Simulation summary

| Compound | Symmetry | Case | Method | Remark | Result |
|---|---|---|---|---|---|
| Nb4N3 | #139 | Ga impurity, chemical potentials bounded by the elemental phases or spontaneous vacancy formation, competing compounds not considered | RPBE on r2SCAN geometries | not checked against measurements | equilibrium activation energy for diffusion by the interstitial mechanism, relative to its most stable site (Nb-rich limit) 4.76 eV; equilibrium activation energy for diffusion by the interstitial mechanism, relative to its most stable site (N-rich limit) 6.13 eV |
| ZrHfO4 | #7 | substitutional sulfur on the oxygen site, O site, 2 Hf + 1 Zr neighbours at a mean 2.11 Å, net moment 1 μB at charge +3 and 0 μB at charge +2, metastable form at charge +2 | r2SCAN meta-GGA | one charge is never the lowest (negative U); from an extrapolated curve; such values missed their lab check | relaxation energy in charge state +3, from the equilibrium geometry of charge state +2 1.16 eV; Huang-Rhys parameter for charge state +3, from the relaxed geometry of charge state +2 34 |
| rutile-type SnO2(110) with an adsorbed coverage of 14.0 H per nm² on the initially bare surface | - | reaction H(g) → H(surface), in-plane supercell area: 1.29 nm2 | rev-vdW-DF2//r2SCAN+rVV10 | not checked against measurements; a rebuilt layer, which a real surface needn't reach; electrons probably enter the slab's conduction band, so it's sensitive to the cell and method; sensitive to the slab's thickness | mean differential reaction energy over the range from zero to this coverage -2.94 eV |
| rhombohedral AlLaO3 | - | substitutional calcium on the aluminum site | HSE06 hybrid DFT | the carriers may be the host's own; a charge may not be stable; a further charge may be stable; not checked against measurements | upper limit of the stable charge-state range 1 e |
| In-Ga-Zn oxide (amorphous, 10:1:1 metal atomic ratio) | - | Ga atom (neighbours O at 1.83, 1.84 and 1.85 Å; H at 1.68 Å; nearest metal In at 2.89 Å; 1.68 Å from the defect) at an O vacancy holding two H (charge +2; as one H on metal and a hydroxyl; the missing O was bonded to 2 In and 1 Ga; nearest metals Ga at 1.8 Å, In at 2.0 Å, In at 2.3 Å, In at 3.2 Å and In at 3.5 Å) | HSE06 ΔSCF on r2SCAN geometries | not checked against measurements; a learned potential made the glass; without the cell's charged background, about 0.2 eV higher per unit of positive charge | ΔBE(Ga 2p) relative to the Ga mean in the defect-free film 0.57 eV |
| amorphous In-Zn-O with In:Zn = 5:1 | - | O atom (bonded to 4 In; 3.58 Å from the defect) at interstitial H (charge +1; as a hydroxyl; nearest metals Zn at 2.5 Å, Zn at 2.5 Å, In at 2.7 Å, In at 2.7 Å and In at 2.8 Å) | HSE06 on r2SCAN geometries | such values missed their lab check; a learned potential made the glass; the sign means little, as η is near 1 | oxygen-17 quadrupolar coupling C_Q 1.06 MHz |
| bare Ag(111) | - | band of the rock of CH3 bonded to N (mixed with the antisymmetric N-C stretch of CH3 bonded to N; the 3rd highest in wavenumber of 3 such; one mode per cell) at the reacting site after the step SiMe3(NMe2) → SiMe3* + NMe2*, 1.2 nm² cell | GGA-PBEsol | not checked against measurements; the product may have lower forms | IR intensity per cell with the field normal to the surface 0.0 km/mol |
| AlN | - | substitutional hafnium on the aluminum site, charge -1, spin 1, about Cs symmetry, nucleus: Al with 4 N at 1.84 to 1.91 Å, 5.25 Å from the atom with the most spin | r2SCAN on HSE06 geometries | the ground state is unsure | e²qQ/h of ²⁷Al -3.10 MHz; N↑ − N↓ in the atom's Voronoi cell 0.020 electrons |